First-principles data

At the DFT (r2SCAN) level, Co₂NiPt₇Pd₂ in I4mm, No. 107 shows a ΔE_f of -0.09 eV atom⁻¹.